Computed values

- densified non-crystalline SiO2, one CH4 molecule, at one supercell's bottleneck, ringed by 8 Si and 8 O atoms and centred 1.65 Å from the nearest atom of the empty host, with a closest H–O contact of 1.94 Å: rev-vdW-DF2 on r2SCAN+rVV10 geometries (remark: not checked against measurements; the glass is a bond-switching model) bottleneck energy of the easiest permeation path through the glass, relative to the permeant in vacuum 2.75 eV, diffusion barrier (highest point on the lowest-barrier path through the glass, relative to the lowest-energy site) 2.78 eV